DFT results

ErNi₄P₂ (P4₂/mnm, #136) by r2SCAN -> modulus of rigidity 85 GPa, elastic modulus 222 GPa